cubic yttrium antimonide (100) on a C54 RuAl₂(111) substrate; r2SCAN+rVV10 with HSE06 band edges (remark: this method failed a lab check: a barrier's change between two metals on one substrate); n-SBH 0.87 eV; p-SBH -0.28 eV